According to r²SCAN+D3(BJ), MoNbS2Se2 [Amm2] has a density of states N(E) averaged over approximately EF ± 0.4 eV of 0.466 states/eV per atom.
According to PBEsol, Mg5ScPd3Zn3 [Imm2] has a density of states N(E) averaged over approximately EF ± 0.4 eV of 0.399 states/eV per atom and an alloy formation enthalpy from the Fm-3m parent compounds Sc2PdZn and Mg2PdZn of 2.965 meV atom⁻¹.
At the r2SCAN level, SrCaPt2Ge2Si4 [Amm2] shows a density of states N(E) averaged over approximately EF ± 0.4 eV of 0.284 states/eV per atom, a maximum zone-centre vibrational frequency of the computational cell of 415.1 cm^-1 and an alloy formation enthalpy from the I4mm parent compounds CaPtGeSi2 and SrPtGeSi2 of 2.602 meV atom⁻¹.
At the HSE06 level, ZrSc2Pt3Pd3In3 [Imm2] (-2% biaxial strain in the (100) plane) shows a density of states N(E) averaged over approximately EF ± 0.4 eV of 0.401 states/eV per atom, a strain energy per atom of 10.90 meV atom⁻¹ and an avg. in-plane stress (+ = tension) of -5.214 GPa.
According to r2SCAN, In6SbPTe4 [C2/m] has a density of states N(E) averaged over approximately EF ± 0.4 eV of 0.291 states/eV per atom, a Hill shear modulus of 25.87 GPa, an E_VRH of 66.49 GPa, a Poisson's ratio from the Hill-averaged bulk and shear moduli of 0.285, an isotropic aggregate VP of 3.591 km/s and a transverse sound velocity vt of the polycrystalline aggregate of 1.968 km/s.
According to BEEF-vdW, K2SrNi2S4 [C2/m] has a density of states N(E) averaged over approximately EF ± 0.4 eV of 0.654 states/eV per atom, a spin polarisation near the Fermi level of -21.38 % and a maximum spin magnetic moment on a single atom of 0.824 Bohr magnetons.
At the HSE06 level, HgAl2 [Fm-3m] shows a density of states N(E) averaged over approximately EF ± 0.4 eV of 0.222 states/eV per atom.
According to vdW-DF-cx, Hf2SnPtSe8 [P2/m] (+1.2% uniaxial strain along [100]) has a density of states N(E) averaged over approximately EF ± 0.4 eV of 0.269 states/eV per atom.
At the LDA level, Ca2Pd2Zn [C2/m] shows a density of states N(E) averaged over approximately EF ± 0.4 eV of 0.405 states/eV per atom.
According to PBEsol, Mg3Hf3NiPd5 [Cmm2] (at 4 GPa) has a density of states N(E) averaged over approximately EF ± 0.4 eV of 0.599 states/eV per atom.
According to HSE06, Sr6Ag3AlSn2 [C2] (+1% uniaxial strain along [001]) has a density of states N(E) averaged over approximately EF ± 0.4 eV of 0.524 states/eV per atom, a strain energy per atom of 0.523 meV atom⁻¹ and a uniaxial stress σ (positive in tension) of 0.469 GPa.
At the LDA level, Cu2Au7 [P-31m] shows a density of states N(E) averaged over approximately EF ± 0.4 eV of 0.270 states/eV per atom.
At the SCAN+rVV10 level, InGeGaTe3 [C2] shows a density of states N(E) averaged over approximately EF ± 0.4 eV of 0.381 states/eV per atom.
According to rev-vdW-DF2, Ti2VAlC2 [P63mc] has a density of states N(E) averaged over approximately EF ± 0.4 eV of 0.418 states/eV per atom.
At the LDA level, TaAu [Pm-3m] (1 + 1 superlattice) shows a density of states N(E) averaged over approximately EF ± 0.4 eV of 1.178 states/eV per atom.
At the HSE06 level, NiPd3In4 [Im-3m] shows a density of states N(E) averaged over approximately EF ± 0.4 eV of 0.325 states/eV per atom.
At the WC level, LuScTi4Co6 [I4/mmm] shows a density of states N(E) averaged over approximately EF ± 0.4 eV of 0.909 states/eV per atom, a spin polarisation near the Fermi level of 6.86 % and a maximum spin magnetic moment on a single atom of 0.721 Bohr magnetons.
At the revTPSS level, YGe [P21/m] shows a density of states N(E) averaged over approximately EF ± 0.4 eV of 0.506 states/eV per atom.
At the LDA level, Sc3SnO [Pm-3m] shows a density of states N(E) averaged over approximately EF ± 0.4 eV of 0.921 states/eV per atom.
At the r²SCAN+SOC level, TiAuInGa [Pmmm] shows a density of states N(E) averaged over approximately EF ± 0.4 eV of 0.487 states/eV per atom and an alloy formation enthalpy from the P4/mmm parent compounds TiAuIn2 and TiAuGa2 of 27.43 meV atom⁻¹.
At the LDA level, Hf3ZrTi2N6 [P-6m2] shows a density of states N(E) averaged over approximately EF ± 0.4 eV of 0.292 states/eV per atom.
At the LDA level, BaTaO3 [Cmmm] (on the lattice of SrTaO3) shows a density of states N(E) averaged over approximately EF ± 0.4 eV of 0.202 states/eV per atom.
At the r²SCAN+SOC level, La3YLu2Se3S3 [Cm] shows a density of states N(E) averaged over approximately EF ± 0.4 eV of 0.429 states/eV per atom.
At the r2SCAN level, NbW4Mo [Amm2] shows a density of states N(E) averaged over approximately EF ± 0.4 eV of 0.418 states/eV per atom.